homogeneous gas-phase protolytic reaction between RhF6 and CH3CH2OH producing Rh(CH3CH2O)F5 and HF; PBE0-D3(BJ)//ωB97X-D3(BJ) (remark: the same calculation in ωB97M-V missed its lab check on transition metals' reaction enthalpies; spin-contaminated; a ground state's spin is unsure; a species has a lower, rearranged form); enthalpy change from reactants to products at 298 K: -122.4 kJ mol⁻¹
homogeneous gas reaction in which ZrH3F and SiH4 swap ligands to yield ZrH4 and SiH3F; CCSD(T)//ωB97X-D3(BJ) (remark: not checked against measurements); enthalpy change from reactants to products at 298 K: 128.1 kJ mol⁻¹
homogeneous gas-phase protolytic reaction between WCl5 and H2O2 producing W(OOH)Cl4 and HCl; r2SCAN-D4//ωB97X-D3(BJ) (remark: the same calculation in ωB97M-V missed its lab check on transition metals' reaction enthalpies; strong spin-orbit coupling is left out); enthalpy change from reactants to products at 298 K: -32.2 kJ mol⁻¹
homogeneous gas-phase protolytic reaction between TaI5 and H2O2 producing Ta(OOH)I4 and HI; ωB97M-V//ωB97X-D3(BJ) (remark: this method missed its lab check on transition metals' reaction enthalpies); enthalpy change from reactants to products at 298 K: -44.1 kJ mol⁻¹; reaction Gibbs energy Δ_rG at 100 °C and 1 bar: -40.1 kJ mol⁻¹; reaction Gibbs energy Δ_rG at 200 °C and 1 bar: -39.7 kJ mol⁻¹; reaction Gibbs energy Δ_rG at 300 °C and 1 bar: -39.6 kJ mol⁻¹; reaction Gibbs energy Δ_rG at 400 °C and 1 bar: -39.8 kJ mol⁻¹
homogeneous gas-phase protolytic reaction between InF3 and CH3CH2OH producing In(CH3CH2O)F2 and HF; PBE0-D3(BJ)//ωB97X-D3(BJ); enthalpy change from reactants to products at 298 K: 15.2 kJ mol⁻¹
gas-phase reaction in which H2S adds oxidatively to the acetylacetonato complex Ir(acac)(CO)2 to produce IrH(acac)(SH)(CO)2, acac: acetylacetonate; r2SCAN-D4//ωB97X-D3(BJ) (remark: the same calculation in ωB97M-V missed its lab check on transition metals' reaction enthalpies); enthalpy change from reactants to products at 298 K: -27.7 kJ mol⁻¹
Hf(N(CH3)2)4 + HI → Hf(N(CH3)2)3I + HN(CH3)2 (gas phase); PW6B95-D3(BJ)//ωB97X-D3(BJ) (remark: the same calculation in ωB97M-V missed its lab check on transition metals' reaction enthalpies); enthalpy change from reactants to products at 298 K: -116.0 kJ mol⁻¹
the gas-phase ligand exchange AlH(C2H5)(CH3) + Zn(C2H5)2 → AlH(C2H5)2 + Zn(C2H5)(CH3); CCSD(T)//ωB97X-D3(BJ) (remark: not checked against measurements); enthalpy change from reactants to products at 298 K: -0.3 kJ mol⁻¹
gas-phase Cp protonolysis CpTa(CO)4 + HI → TaI(CO)4 + CpH; r2SCAN-D4//ωB97X-D3(BJ) (remark: the same calculation in ωB97M-V missed its lab check on transition metals' reaction enthalpies); enthalpy change from reactants to products at 298 K: 84.7 kJ mol⁻¹
gas-phase ligand exchange Ir(hfac)(CO)2 + Si2H6 → IrH(CO)2 + CF3C(O)CHC(CF3)OSiH2SiH3, hfac: hexafluoroacetylacetonate; ωB97M-V//ωB97X-D3(BJ) (remark: not checked against measurements); enthalpy change from reactants to products at 298 K: 142.1 kJ mol⁻¹; reaction Gibbs energy Δ_rG at 100 °C and 1 bar: 124.7 kJ mol⁻¹; reaction Gibbs energy Δ_rG at 200 °C and 1 bar: 120.1 kJ mol⁻¹; reaction Gibbs energy Δ_rG at 300 °C and 1 bar: 115.6 kJ mol⁻¹; reaction Gibbs energy Δ_rG at 400 °C and 1 bar: 111.0 kJ mol⁻¹
the gas-phase abstraction Pt(CH3)2(CO)2 + NH2 → Pt(CH2)(CH3)(CO)2 + NH3; ωB97M-V//ωB97X-D3(BJ) (remark: this method missed its lab check on transition metals' reaction enthalpies); enthalpy change from reactants to products at 298 K: -38.3 kJ mol⁻¹; reaction Gibbs energy Δ_rG at 100 °C and 1 bar: -37.5 kJ mol⁻¹; reaction Gibbs energy Δ_rG at 200 °C and 1 bar: -37.6 kJ mol⁻¹; reaction Gibbs energy Δ_rG at 300 °C and 1 bar: -37.8 kJ mol⁻¹; reaction Gibbs energy Δ_rG at 400 °C and 1 bar: -38.0 kJ mol⁻¹
the gas-phase protolysis Mo(NH2)2Cl3 + NH3 → Mo(NH2)3Cl2 + HCl; PW6B95-D3(BJ)//ωB97X-D3(BJ) (remark: the same calculation in ωB97M-V missed its lab check on transition metals' reaction enthalpies); enthalpy change from reactants to products at 298 K: 33.0 kJ mol⁻¹
gas-phase addition W((CH3)3CN)2(N(CH3)2)2 + H2 → WH((CH3)3CNH)((CH3)3CN)(N(CH3)2)2; PW6B95-D3(BJ)//ωB97X-D3(BJ) (remark: not checked against measurements); enthalpy change from reactants to products at 298 K: 25.8 kJ mol⁻¹
gas-phase ligand exchange Ir(hfac)(CO)2 + SiH2Cl2 → IrCl(CO)2 + SiH2ClOC(CF3)(CHC(CF3)(O)), hfac: hexafluoroacetylacetonate; r2SCAN-D4//ωB97X-D3(BJ) (remark: not checked against measurements); enthalpy change from reactants to products at 298 K: 118.0 kJ mol⁻¹
homogeneous gas reaction in which ZrF4 and SiH(CH3)3 swap ligands to yield ZrHF3 and SiF(CH3)3; ωB97M-V//ωB97X-D3(BJ) (remark: not checked against measurements); enthalpy change from reactants to products at 298 K: 61.9 kJ mol⁻¹; reaction Gibbs energy Δ_rG at 100 °C and 1 bar: 57.7 kJ mol⁻¹; reaction Gibbs energy Δ_rG at 200 °C and 1 bar: 56.5 kJ mol⁻¹; reaction Gibbs energy Δ_rG at 300 °C and 1 bar: 55.3 kJ mol⁻¹; reaction Gibbs energy Δ_rG at 400 °C and 1 bar: 54.0 kJ mol⁻¹
homogeneous gas-phase protolytic reaction between Mo(OH)2Cl3 and H2O producing Mo(OH)3Cl2 and HCl; ωB97M-V//ωB97X-D3(BJ) (remark: this method missed its lab check on transition metals' reaction enthalpies); enthalpy change from reactants to products at 298 K: 3.3 kJ mol⁻¹; reaction Gibbs energy Δ_rG at 100 °C and 1 bar: 6.2 kJ mol⁻¹; reaction Gibbs energy Δ_rG at 200 °C and 1 bar: 6.7 kJ mol⁻¹; reaction Gibbs energy Δ_rG at 300 °C and 1 bar: 7.2 kJ mol⁻¹; reaction Gibbs energy Δ_rG at 400 °C and 1 bar: 7.5 kJ mol⁻¹